First-principles data

Crystal	Case	Theory	Remark	Result
low quartz (SiO2)	defect pair of Si-site C and Si-site C, charge +1, spin 1/2, about C1 symmetry, nucleus: O with 2 Si at 1.60 to 1.61 Å, 2.6 Å from the atom with the most spin	HSE	-	smallest-magnitude principal value of the ¹⁷O hyperfine tensor -5.29 MHz; intermediate-magnitude principal value of the ¹⁷O hyperfine tensor -5.74 MHz; largest-magnitude principal value of the ¹⁷O hyperfine tensor -14.8 MHz; core-polarization contribution to the ¹⁷O isotropic hyperfine coupling constant 2.07 MHz
the gas-phase reaction Al(CH3CH(CH3)O)(CH3)2 + Si(OCH3)(OSiH3)3 → Al(CH3CH(CH3)O)(CH3O)(CH3) + Si(CH3)(OSiH3)3	second reactant: a molecular model of a methoxy group; surface modeled: silica	r²SCAN-D4//ωB97X-D3(BJ)	not checked against measurements	ΔrH(298 K) -26.9 kJ/mol
amorphous indium zinc oxide with an atomic In:Zn ratio of 1:3	In atom (bonded to 6 O at 2.10 to 2.29 Å), sample 1, generated by quenching, no defect introduced	r²SCAN with semicore states	such values missed their lab check, which had only other elements; a learned potential made the glass	¹¹⁵In NMR quadrupolar coupling parameter C_Q -244 MHz
bis(1-dimethylamino-2-methyl-2-propoxo)nickel adsorbed on bare Cu(111)	adsorbed as the whole molecule, 0.67 per square nanometre	r²SCAN+rVV10	partly dissociated, with a bond stretched by over 18%	distortion energy of the surface on adsorption 0.24 eV; E_def(adsorbate) 3.79 eV; interaction energy between the deformed adsorbate and the deformed surface -5.80 eV; change in nonlocal dispersion energy on adsorption -1.25 eV
bare monoclinic HfO2(-111)	O atom (in C5HF6O2; bonded to C, and to Hf of the surface; one of 2 alike) of reacted hexafluoroacetylacetone (enol) (split into C5HF6O2 (on Hf) and H (on O)), coverage 0.76 per nm²	r²SCAN ΔSCF on r²SCAN+rVV10 geometries	its lab check passed, but had no case like this; other products may be lower; less sure, as electrons probably drifted into a level that the hole pulls down	O 1s XPS binding energy referred to the vacuum level of the surface before adsorption and calibrated to a single measured peak 537.41 eV; O 1s binding energy shift relative to the substrate peak 1.93 eV; ΔBE_final(O 1s) vs. substrate peak 0.72 eV
gas-phase reaction ZrCp(OH)3 → ZrCp(OH)2 + OH	-	PBE0-D3(BJ)	-	d_reactant(Zr-O), leaving ligand 1.945 angstrom; summed Wiberg-Mayer bond order to the departing ligand 0.97; relaxed force constant of the bond that breaks 286 N/m; net Bader charge on the leaving group in the reactant -0.67 e; electronic dissociation energy to unrelaxed fragments 521 kJ/mol
wurtzite AlN with Ti replacing Al at the 180° domain wall on (21-30)	IDB* inversion domain boundary, kinks every 2½ unit cells, wall step by motion of these kinks, defect charge +1, 1 defect per 82 Å² of wall	r²SCAN+rVV10	not checked against measurements; uncorrected for its images' field, which can attract the wall	trapping energy of the defect at the domain wall, positive if attractive 0.077 eV; abs(ΔE) between the two domains 0.000 eV
pristine TiN(100)	phenol adsorbed, lateral cell area: 1.16 nm²	RPBE//r²SCAN+rVV10	not checked against measurements	molecular E_ads, negative for exothermic adsorption 0.35 eV
an isolated pair of neutral B and Ge atoms	lowest electronic state found	scalar-relativistic r²SCAN	-	energy gap between the two lowest electronic configurations found at 1 Å 0.70 eV; energy gap between the two lowest electronic configurations found at 1.1 Å 0.17 eV; energy gap between the two lowest electronic configurations found at 1.2 Å 0.41 eV; energy gap between the two lowest electronic configurations found at 1.3 Å 0.99 eV; energy gap between the two lowest electronic configurations found at 1.4 Å 0.65 eV; energy gap between the two lowest electronic configurations found at 1.5 Å 0.14 eV
BPSG (Si28B6P4O75 model, Si:B:P = 14:3:2)	reaction P-O + H2 → P-H + H-O of one molecule with one P-O bond, at one 1.57 Å bond picked for a low product, with the attacked P bonded to 4 O, and the leaving O to 1 P and 1 Si at an angle of 163° to the bond, with the molecule beside it, before it reacts	r²SCAN+rVV10	the glass is a bond-switching model	distance between the attacked P and the leaving O 1.57 angstrom; separation between the P under attack and the incoming molecule's attacking H 3.32 angstrom; attacking hydrogen–transferred hydrogen separation 0.75 angstrom; internuclear distance r from the migrating H to the leaving-group O 3.17 angstrom
gas-phase dissociative ionization e⁻ + EtSH → CH3CHSH + H⁺ + 2 e⁻	parent molecule: ethanethiol	ωB97M-V//ωB97X-D3(BJ)	not checked against measurements	reaction threshold energy from thermochemistry at 0 K 17.40 eV
BHCl2* → BHCl* + Cl* on Ni(111)	-	rev-vdW-DF2	-	stretched B-Cl bond length in the TS geometry (bond breaking) 2.08 angstrom; magnitude of the imaginary vibrational wavenumber at the saddle point, slab kept rigid 116 1/cm; Bader charge on the adsorbate in the transition state (net) -0.45 e; ZPE(TS) − ZPE(reactant state) -0.02 eV